crystal & case & theory & remark & oxygen-17 quadrupolar coupling C_Q [MHz] \\
\hline
low-density a-InGaZnO$_4$ (ρ = 4.75 g/cm³) & O atom (bonded to 1 In and 2 Zn at 1.86 to 2.00 Å), pristine structure from quench run 1 & HSE06 on r2SCAN geometries & such values missed their lab check; a learned potential made the glass & 4.92 \\